Compound  Case  Functional  Transition-state Bader charge of the reacting Mo atom [e]  Transition-state Bader charge of the reacting H atom [e]
0.5 ML O/Mo(110) in the (2×1) phase with O in threefold hollows  reaction H2O → OH* + H* (dissociative adsorption), 1.12 nm² cell  r2SCAN+rVV10  0.40  0.65